## reaction Rh(hfac)(CO)2* → Rh(CO)2* + hfac* on Rh(211) precovered with 1.1 hfac per nm², 1.78 nm² cell, hfac: hexafluoroacetylacetonate
rev-vdW-DF2 results
remark: DFT didn't follow the whole path
breaking Rh-O bond distance at the TS: 3.63 Å
modulus of the imaginary harmonic frequency of the transition structure on a rigid slab: 49 cm-1
net adsorbate charge at the transition state from Bader analysis: -0.94 e
ΔE_ZPE‡ for the forward reaction: -0.04 eV